Simulation summary

| Formula | Space group | Case | Method | Remark | E_f [eV] |
|---|---|---|---|---|---|
| Bi1 La6 Sn1 | P4/mmm | neutral Sn-on-Bi antisite, 32-atom cell, from the pure elements | LDA | doubtful: it includes the strain energy of another functional's geometry | 0.31 |